Simulation summary

(101)-oriented α-cristobalite SiO2 with a single-silanol surface concentration of 4.9 × 10¹⁴ cm⁻², surface O atom (bonded to Si, and to V of the adsorbate; 0.1 Å above the adsorbate-free surface's top heavy atom) beside the adsorbed product of the step O-VOCl2* + H2O → O-VOCl(OH)* + HCl (earlier: VOCl3 binds at O-H and loses Cl as HCl), at a coverage of 0.61/nm² by r²SCAN on r²SCAN+rVV10 geometries (remark: the product may have lower forms) → ground-state q_Bader(O) -1.31 e, QTAIM charge of O in the presence of the core hole, including the hole's charge -0.79 e